DFT results

Calculations on ordered Hf1.5Zr0.5Co [Pmc2_1] with r2SCAN yield a lattice constant a of 4.391 angstrom, a b-axis lattice constant of 7.791 angstrom and a c of 6.341 angstrom.
With r2SCAN, we obtain for substitutional silver (Ag_{Ru}) in hcp Ru [P6_3/mmc] (4.17% Ag doping) a lattice constant a of 2.710 angstrom, a c of 4.282 angstrom, an avg. dopant–NN distance (12 neighbors) of 2.722 angstrom and a relative change in volume per atom of 0.947 %.
Calculations on Pb4S3Se [Fmm2] with PBEsol yield a lattice constant a of 8.444 angstrom, a b-axis lattice constant of 11.87 angstrom and a c of 8.445 angstrom.
With PBEsol, we obtain for a substitutional hafnium impurity at the europium site (Hf_{Eu}) in EuFe2Si2 [I4/mmm] (1/5 substitution) (remark: doubtful) a lattice constant a of 3.903 angstrom, a c of 9.569 angstrom, an avg. dopant–NN distance (16 neighbors) of 3.043 angstrom and a relative change in volume per atom of -3.129 %.
With PBEsol, we obtain for Ta2Fe6B [Fm-3m] a lattice constant a of 7.352 angstrom.
With r2SCAN, we obtain for a substitutional tungsten impurity at the titanium site (W_{Ti}) in Ti4TaN4 [I4/m] (1/16 substitution) a lattice constant a of 6.692 angstrom, a c of 4.272 angstrom, an avg. dopant–NN distance (5 neighbors) of 2.158 angstrom and a relative change in volume per atom of 0.023 %.
With HSE06, we obtain for a substitutional antimony impurity at the bismuth site (Sb_{Bi}) in BiAlO3 [P4mm] (1/8 substitution) a lattice constant a of 3.607 angstrom, a c of 4.525 angstrom, an avg. dopant–NN distance (4 neighbors) of 2.136 angstrom and a relative change in volume per atom of -0.122 %.
Calculations on MnFe4B2P [Fmmm] with PBEsol yield a lattice constant a of 7.650 angstrom, a b-axis lattice constant of 7.653 angstrom and a c of 10.10 angstrom.
Calculations on Ag substituting for Rh (next to 6 Al and 3 U) in URhAl [P-62m] (1 in 9) with PBEsol yield a lattice constant a of 6.763 angstrom, a c of 4.122 angstrom, an avg. dopant–NN distance (9 neighbors) of 2.759 angstrom and a relative change in volume per atom of 1.273 %.
Calculations on Zr2NbMoS8 [Imm2] with r²SCAN+rVV10 yield a lattice constant a of 3.415 angstrom, a b-axis lattice constant of 24.63 angstrom and a c of 5.916 angstrom.
With r2SCAN, we obtain for Y2ZnIn [Fm-3m] a lattice constant a of 7.340 angstrom.
Calculations on a substitutional titanium impurity at the silicon site (Ti_{Si}) in A15 Mo3Si [Pm-3n] (1/8 substitution) with r2SCAN yield a lattice constant a of 4.904 angstrom, an avg. dopant–NN distance (12 neighbors) of 2.777 angstrom and a relative change in volume per atom of 1.145 %.
With r2SCAN, we obtain for Pd3NiGa4 [R3] a lattice constant a of 6.888 angstrom and a c of 8.277 angstrom.
Calculations on a substitutional lead impurity at the tin site (Pb_{Sn}) in Sc6AlSn [P4/mmm] (1/4 substitution) with r2SCAN yield a lattice constant a of 4.476 angstrom, a c of 8.940 angstrom, an avg. dopant–NN distance (12 neighbors) of 3.220 angstrom and a relative change in volume per atom of 0.372 %.
With r2SCAN, we obtain for tetragonal scheelite BiVO4 [I4_1/a] a lattice constant a of 5.121 angstrom, a c of 11.62 angstrom, a crystallographic density D_x of 7.058 g/cc, a mean nearest-neighbour distance of 1.841 angstrom and an average bond length from V to its 4 closest atoms of 1.723 angstrom. Experimentally, BiVO4 (I41/a) has a = 5.147, c = 11.722 Å (tetragonal scheelite type). Experimentally, BiVO4 (pucherite, Pbcn) has a density of 6.63 g/cm³ (calculated from unit cell, X-ray).
Calculations on a substitutional rhodium impurity at the iridium site (Rh_{Ir}) in ErIr2Si2 [I4/mmm] (10% Rh doping) with PBEsol yield a lattice constant a of 4.036 angstrom, a c of 9.905 angstrom, an avg. dopant–NN distance (4 neighbors) of 2.378 angstrom and a relative change in volume per atom of -0.120 %.